Formula & Space group & Case & Theory & Remark & Formation energy [eV] \\
\hline
Mg2Ni3Si & R-3m & neutral N interstitial, 24-atom cell, from the pure elements & r2SCAN+rVV10 & - & 1.0 \\
tetragonal BiMnNa & #129 & neutral manganese self-interstitial (Mnᵢ), 24-atom simulation cell, with respect to the elemental phases & MACE-MPA-0 (machine-learned potential) & - & 1.6 \\
tetragonal Al₂ZnLaSi & #107 & neutral silicon antisite on the zinc site (Si_Zn), 25-atom simulation cell, with respect to the elemental phases & DFT (r2SCAN) & - & 0.3 \\
hexagonal Al₃CuCoRhHf₃ & #174 & neutral aluminum antisite on the hafnium site (Al_Hf), 27-atom simulation cell, with respect to the elemental phases & DFT (r2SCAN) & - & 1.0 \\
monoclinic Ga₆P₅As & #3 & neutral arsenic antisite on the phosphorus site (As_P) (site 2 of 3), 24-atom simulation cell, with respect to the elemental phases & hybrid DFT (HSE06) & doubtful: it includes the strain energy of another functional's geometry & 0.1 \\
SnSSe & P3m1 & neutral Se-on-S antisite (site 3 of 4), 36-atom cell, from the pure elements & PBEsol+D3 & doubtful: it includes the strain energy of another functional's geometry & 0.2 \\
tetragonal In₃Pd₁₂W & #123 & neutral palladium vacancy defect (Vac_Pd) (site 2 of 5), 32-atom simulation cell, with respect to the elemental phases & DFT (r2SCAN) & - & 1.3 \\
orthorhombic Hg₂RbF₅ & #71 & neutral mercury vacancy defect (Vac_Hg), 32-atom simulation cell, with respect to the elemental phases & hybrid DFT (HSE06) & doubtful: it includes the strain energy of another functional's geometry & 5.6 \\
trigonal Ga₃NPAs & #156 & neutral gallium vacancy defect (Vac_Ga) (site 4 of 6), 36-atom simulation cell, with respect to the elemental phases & DFT (PBEsol) & - & 2.6 \\
tetragonal PdRu₃Ti₈ & #123 & neutral titanium antisite on the ruthenium site (Ti_Ru) (site 2 of 2), 48-atom simulation cell, with respect to the elemental phases & PET-MAD-S 1.6 (machine-learned potential) & - & 2.3 \\
monoclinic Sc₂MgBr₆ & #12 & neutral scandium vacancy defect (Vac_Sc), 27-atom simulation cell, with respect to the elemental phases & r2SCAN-L & doubtful: it includes the strain energy of another functional's geometry & 0.1 \\
orthorhombic PbSe₃ & #62 & neutral selenium vacancy defect (Vac_Se) (2-fold site), supercell size: 32 atoms, chemical potential limit: Pb-rich & DFT (r2SCAN) & - & 0.3 \\
Sr2AgGa3Ge4 & P-4m2 & neutral Ag-on-Ga antisite (5-fold site), 30-atom cell, from the pure elements & DFT (r2SCAN) & - & 0.0 \\
tetragonal AlW₆Ta & #123 & neutral tantalum vacancy defect (Vac_Ta), 32-atom simulation cell, with respect to the elemental phases & vdW-DF2 & doubtful: it includes the strain energy of another functional's geometry & 2.2 \\
tetragonal TaTi₄N₄ & #87 & neutral titanium vacancy defect (Vac_Ti), 36-atom simulation cell, with respect to the elemental phases & PET-MAD-S 1.6 (machine-learned potential) & - & 3.6 \\
monoclinic Ag₂Co₂Ru₅Nb₃ & #6 & neutral carbon interstitial (Cᵢ), 24-atom simulation cell, with respect to the elemental phases & PET-OMat-S (machine-learned potential) & - & 0.6 \\